Calculations on a potassium-on-hafnium substitution (KHf) in ordered Hf₀.₅Zr₀.₅O₂ in P1̄ (an ordered alloy) with DFT (r2SCAN) yield a shortest K–O bond length, q = +1 of 2.33 Å, an off-center distance of the K dopant, charge state +1 of 0.73 Å, a shortest K–O bond length, q = -1 of 2.32 Å, an off-center distance of the K dopant, charge state -1 of 0.19 Å, a shortest K–O bond length, q = -2 of 2.32 Å and an off-center distance of the K dopant, charge state -2 of 0.19 Å. With DFT (r2SCAN), we obtain for a potassium-on-scandium substitution (KSc) in cubic O₃Sc₂ in Ia3̄ (on the 8a site with 6 O neighbours at a mean 2.12 Å) a shortest K–O bond length, q = -1 of 2.43 Å and an off-center distance of the K dopant, charge state -1 of 0.09 Å.